Computed values

Sr2HfS4 (Pbam) by PET-MAD-S 1.6 (machine-learned potential) → formation enthalpy -2.22 eV per atom
Sr2MnTeO6 (I4/m) by HSE06 (remark: not the ground state) → computed E<sub>g</sub> 2.12 eV
PbCd<sub>3</sub>Se<sub>2</sub>Te<sub>2</sub>(010) surface (Amm2), 10.1 Å thick film by LDA → CBM depth below vacuum 3.98 eV
Cs<sub>2</sub>VF<sub>4</sub> (I4/mmm) by HSE03 (remark: not the ground state) → maximum local spin moment 2.441 μ_B